First-principles data

formula	space group	system	method	remark	result
orthorhombic Ca₂Ir₃RhSn₄	C222, #21	Sn-site As (As_Sn) (site 2 of 3), substitution level 1/12	DFT (PBEsol)	-	density of states within about 0.4 eV of the Fermi level 0.490 states/eV per atom
TiV8Mo3	P3m1	Pb substituting for Mo (next to 3 Mo, 1 Ti and 12 V), 1 in 9	r2SCAN+SOC	-	density of states within about 0.4 eV of the Fermi level 0.843 states/eV per atom
hexagonal Co₃Ta₄	P6/mmm, #191	-	hybrid DFT (HSE06)	-	density of states within about 0.4 eV of the Fermi level 0.617 states/eV per atom
tetragonal AgBaInMg₂	I4mm, #107	Ag-site Zn (Zn_Ag), doped with 20% zinc	sX-LDA	-	density of states within about 0.4 eV of the Fermi level 0.658 states/eV per atom
monoclinic ordered Ga₀.₅Al₀.₅As	Cm, #8	-	DFT (r2SCAN)	-	density of states within about 0.4 eV of the Fermi level 0.345 states/eV per atom
hexagonal As₂CuNiSr₂	P-6m2, #187	neutral C interstitial (Cᵢ), 24-atom host supercell	HSE12s	doubtful	density of states within about 0.4 eV of the Fermi level 0.194 states/eV per atom
orthorhombic Ga₅N₃Se₃	Pmm2, #25	-	hybrid DFT (HSE06)	-	density of states within about 0.4 eV of the Fermi level 0.036 states/eV per atom
orthorhombic ordered Sn₀.₄Ge₀.₂Si₀.₄	Imm2, #44	Si-site In (In_Si) (site 4 of 4), doped with 25% indium	DFT-LDA	-	density of states within about 0.4 eV of the Fermi level 0.187 states/eV per atom
tetragonal C₆Ta₂TiW₃	P4mm, #99	C-site Si (Si_C) (next to 4 Ta and 2 W), substitution level 1/24	BEEF-vdW	-	density of states within about 0.4 eV of the Fermi level 0.389 states/eV per atom
trigonal C₂Ga₂MnV₃	P3m1, #156	-	r2SCAN+rVV10	-	density of states within about 0.4 eV of the Fermi level 0.451 states/eV per atom; spin polarisation near the Fermi level -18.56 %; largest spin moment on one atom 2.708 μB
orthorhombic GeTaV	Pnma, #62	vanadium-site Zr (Zr_V), doped with 12.5% zirconium	r2SCAN+SOC	-	density of states within about 0.4 eV of the Fermi level 0.396 states/eV per atom
trigonal AgAl₃Co	P3m1, #156	-	vdW-DF	-	density of states within about 0.4 eV of the Fermi level 0.307 states/eV per atom
CaNb6Sn6	P6/mmm	Cd substituting for Sn (site 1 of 3), 1 in 12	DFT (PBEsol)	-	density of states within about 0.4 eV of the Fermi level 0.649 states/eV per atom
PdNi5PtGe4	P3m1	-	DFT (PBEsol)	-	density of states within about 0.4 eV of the Fermi level 0.550 states/eV per atom
Co2Ni3Ru	P4/mmm	-	DFT (PBEsol)	-	density of states within about 0.4 eV of the Fermi level 1.333 states/eV per atom; spin polarisation near the Fermi level -46.13 %; largest spin moment on one atom 1.721 μB; magnetocrystalline anisotropy (positive for an easy axis) 0.054 meV/atom; magnetocrystalline anisotropy per volume (positive for an easy axis) 0.787 MJ/m³; orbital moment of the most magnetic element 0.092 μB
orthorhombic Ga₃PtZr₄	Pmm2, #25	-	HSE12s	-	density of states within about 0.4 eV of the Fermi level 0.527 states/eV per atom
triclinic N₇PTi₅Zr₃	P1, #1	dopants on nearby sites	r2SCAN+rVV10	-	density of states within about 0.4 eV of the Fermi level 0.429 states/eV per atom
Sc4ZrCu	P4/mmm	neutral N interstitial, 24-atom cell	hybrid DFT (HSE06)	-	density of states within about 0.4 eV of the Fermi level 0.766 states/eV per atom
HfTi2B4	Immm	Zr substituting for Ti, 1 in 10	HISS	-	density of states within about 0.4 eV of the Fermi level 0.224 states/eV per atom
hexagonal HfMo₂N₃	P6₃22, #182	neutral antisite Hf on the Mo sublattice (Hf_Mo) (site 2 of 2), 36-atom host supercell	r2SCAN+D3(BJ)	-	density of states within about 0.4 eV of the Fermi level 0.354 states/eV per atom
Heusler Co₂FeGe	-	-	rMS-RPBEl	doubtful: the average over energy may be far from the value at the Fermi level itself, and can even change the other way	density of states within about 0.4 eV of the Fermi level 0.596 states/eV per atom; spin polarisation near the Fermi level -46.75 %
rhombohedral Co₂Ga₄RuY	R-3m, #166	Ga-site Zn (Zn_Ga) (13-fold site), substitution level 1/16	hybrid DFT (HSE06)	-	density of states within about 0.4 eV of the Fermi level 0.340 states/eV per atom
hexagonal MnNi₃	P6₃/mmc, #194	Mn-site Fe (Fe_Mn), substitution level 1/6	DFT (PBEsol)	-	density of states within about 0.4 eV of the Fermi level 1.193 states/eV per atom; spin polarisation near the Fermi level 7.32 %; net spin moment of the cell 27.88 μB; largest spin moment on one atom 3.018 μB
tetragonal GeTiV	I4/mmm, #139	neutral antisite Ti on the Ge sublattice (Ti_Ge), 30-atom host supercell	AM05	-	density of states within about 0.4 eV of the Fermi level 0.730 states/eV per atom